Simulation summary

formula & case & theory & remark & segregation energy from a substitutional site in bulk IrAl (negative if bound) [eV] \\
\hline
S substituting for Al at the Σ5 (310)[001] symmetric tilt grain boundary in CsCl-type IrAl & substituting for Al 0.7 Å from the boundary plane, one solute atom per 0.85 nm² & r²SCAN & not checked against measurements; the solute relaxes over 1 Å off that site & -2.57 \\